First-principles data

## amorphous In-Ga oxide (In:Ga = 1:5), Ga atom (bonded to 5 O; 3.48 Å from the defect) at interstitial H (charge -1; as H on metal; nearest metals Ga at 1.6 Å, In at 2.1 Å, Ga at 3.0 Å, Ga at 3.0 Å and Ga at 3.3 Å)
HSE06 on r²SCAN geometries results
remark: such values missed their lab check; a learned potential made the glass; usually not the lowest form at this charge
⁷¹Ga quadrupole coupling C_Q (eQV_zz/h): -15.8 MHz